## strontium cobalt gold oxide Sr2CoAuO [P4/mmm]
DFT (LDA) results
net magnetic moment μ: 0.14 μB/atom

## MnBaSO [P21/m], (010) plane strained biaxially by +2%, remaining dimensions unchanged
DFT (r2SCAN) results
net magnetic moment μ: 0.00 μB/atom

## chromium sulfide CrS [P63/mmc]
LDA (VWN) results
remark: not the ground state
net magnetic moment μ: 1.75 μB/atom

## Co-Pt-Ni-Al compound Co2Pt2NiAl [P4mm]
DFT-PBEsol results
net magnetic moment μ: 0.51 μB/atom